Computed values

Q: What does DFT (PBEsol) give for RuOsTe2Se2 [C2, no. 5]?
A: The ΔH_mix relative to OsTeSe (P2/m) and RuTeSe (P2/m) is -0.761 meV atom⁻¹.

Task: estimate the vdW-DF-cx result for RuOs3Te4Se4 [C2/m] (remark: doubtful: it includes the strain energy of another functional's geometry).
Answer: ΔH_mix relative to OsTeSe (P2/m) and RuTeSe (P2/m) -0.711 meV atom⁻¹